r2SCAN meta-GGA gives Al2PSb (R-3m) a D(E) averaged from about 0.4 eV below to about 0.4 eV above E_F of 0.316 states/eV per atom.